DFT results

TiC/2.5 nm HfO2/0.7 nm SiO2 gate stack with 3 N in the O layer and 4 Al in the contact atomic layer by drift-diffusion with the PBEsol/HSE06 barrier => transistor threshold voltage VTH 0.0189 V
TiN on 1.2 nm HfO2 and 0.4 nm SiO2, cap plane with 2 Al, oxygen plane with 1 N by LDA => transistor threshold voltage VTH 0.00448 V, log₁₀ of the gate current density Jg 1.70 A/cm², effective work function φ_eff 4.19 eV, work of separation W_sep 5.70 J m-2